compound, space group, system, method, remark, result
Ba3Mg2Cu2Sb4, P-3m1, electrons, r²SCAN+SOC, "The undoped crystal's own electrons and holes change the coefficient by 10 μV/K or more up to 10¹⁸ per cm³ at 300 K, up to 10¹⁹ at 600 K and up to 10²⁰ at 900 K, and the second set's often at heavier doping and lower temperature too. Those values, of which some even have their sign reversed, hang on the gap, and on giving electrons and holes the same relaxation time. r2SCAN usually makes a gap too narrow. HSE06 gives these bands a gap of 0.56 eV", Seebeck coefficient at 300 K (doping 1e+18 per cm³) -544 μV/K; Seebeck coefficient at 300 K (doping 1e+19 per cm³) -370 μV/K; Seebeck coefficient at 300 K (doping 1e+20 per cm³) -192 μV/K; Seebeck coefficient at 300 K (doping 1e+21 per cm³) -61 μV/K
Cr₂MgSe₄, No. 227, -, r²SCAN, -, rms displacement along one axis at 0 K (Mg) 0.057 Å; rms displacement along one axis at 0 K (Cr) 0.042 Å; rms displacement along one axis at 0 K (Se) 0.041 Å
AgGeO₅As, No. 15, 600 K, r²SCAN, -, lattice thermal conductivity within one 100 nm grain (a) 1.8 W/(m K); lattice thermal conductivity within one 100 nm grain (b) 1.7 W/(m K); lattice thermal conductivity within one 100 nm grain (c) 2.0 W/(m K)
RuAlBa₂O₆, No. 166, -, r²SCAN, -, rms displacement along one axis at 298 K (Ba) 0.077 Å; rms displacement along one axis at 298 K (Al) 0.065 Å; rms displacement along one axis at 298 K (Ru) 0.054 Å; rms displacement along one axis at 298 K (O) 0.079 Å